First-principles data

LaCeTe6 (Amm2, no. 38); PBE+D3 (remark: doubtful: it includes the strain energy of another functional's geometry); ΔHf: -1.0 eV per atom
GeBiSbTe4 (C2/m); rev-vdW-DF2; ΔHf: -0.2 eV per atom
Ti2NbMoSi8 (C222); r2SCAN meta-GGA (remark: doubtful: it includes the strain energy of another functional's geometry); ΔHf: -0.5 eV per atom
rutile MgF2 (P42/mnm); r2SCAN meta-GGA (remark: doubtful: it includes the strain energy of another functional's geometry); ΔHf: -3.9 eV per atom; vs measured: formation enthalpy -1124.2 kJ/mol (298 K)
In2AuNi (C2/m, no. 12); GGA-PBEsol; ΔHf: -0.2 eV per atom
Al3GaO6 (R3); GGA-PBE (remark: doubtful: it includes the strain energy of another functional's geometry); ΔHf: -2.7 eV per atom
TaLa2AsO8 (Cm, no. 8); revPBE; ΔHf: -2.7 eV per atom
WGeSi (Cmcm, no. 63); PET-MAD-S 1.6 (machine-learned potential); ΔHf: -0.1 eV per atom
ordered Na0.5Li0.5S (C2/m, no. 12); GGA-PBE (remark: doubtful: it includes the strain energy of another functional's geometry); ΔHf: -0.8 eV per atom
BiSbSe2S (R3m, no. 160); PBE+D3(BJ); ΔHf: -0.3 eV per atom
Mg2AsI (R3m); GGA-PBEsol; ΔHf: -0.6 eV per atom
ordered GaAs0.25P0.75 (P-43m, no. 215); PET-MAD-S 1.6 (machine-learned potential); ΔHf: -0.5 eV per atom
SrPbZrTiO6 (Pm); SevenNet-l3i5 (machine-learned potential); ΔHf: -2.8 eV per atom
Ga2HfZrP4F2 (Imm2); DFT-LDA (remark: doubtful: it includes the strain energy of another functional's geometry); ΔHf: -1.0 eV per atom
InGa2Al2As5 (Imm2); DFT-LDA; ΔHf: -0.3 eV per atom
Pd4GeSi (C2/m); GGA-PBEsol; ΔHf: -0.6 eV per atom
InAlSc6Y2N10 (Pm, no. 6); SevenNet-0 (machine-learned potential); ΔHf: -1.6 eV per atom
Zr2HfSe6 (R-3, no. 148); PBE+D3(BJ); ΔHf: -1.3 eV per atom
In2Ga2SbP3 (Cmm2); r2SCAN meta-GGA; ΔHf: -0.3 eV per atom
In4Ag3Sb (Pm, no. 6); GGA-PBEsol; ΔHf: 0.0 eV per atom
ReVSe4, ultrathin sheet; MS2 (remark: doubtful: it includes the strain energy of another functional's geometry); ΔHf: -0.6 eV per atom
GaBAs2 (R3m, no. 160); PET-OMat-S (machine-learned potential); ΔHf: 0.0 eV per atom
ordered Hf0.75Zr0.25Se2 (C2/m, no. 12), ultrathin sheet, 1L; DFT-LDA (remark: doubtful: it includes the strain energy of another functional's geometry); ΔHf: -1.3 eV per atom
GeSc2SeTe3 (Imm2, no. 44); GGA-PBE; ΔHf: -0.9 eV per atom
InAlGa2As3Sb (Pmm2, no. 25); GGA-PBEsol; ΔHf: -0.2 eV per atom
tetragonal perovskite strontium hafnate; SevenNet-l3i5+D3(BJ) (machine-learned potential); ΔHf: -3.5 eV per atom; vs measured: SrHfO3 (monoclinic): formation enthalpy -1827 kJ/mol
ZnCaF4 (Cmmm, no. 65); PET-MAD-S 1.6 (machine-learned potential); ΔHf: -3.4 eV per atom
LaLi4Rb (P6/mmm, no. 191); PET-OMat-S (machine-learned potential); ΔHf: 0.2 eV per atom
Pd2Zn3Ca (Cmmm, no. 65); PET-OMat-S (machine-learned potential); ΔHf: -0.6 eV per atom
Ni2Cu3 (C2/m); PET-OMat-S (machine-learned potential); ΔHf: 0.0 eV per atom
Sn2Cs2Cl3Br3 (Amm2, no. 38); GGA-PBE; ΔHf: -1.4 eV per atom
NbTiO4 (Cm, no. 8); GGA-PBE; ΔHf: -2.7 eV per atom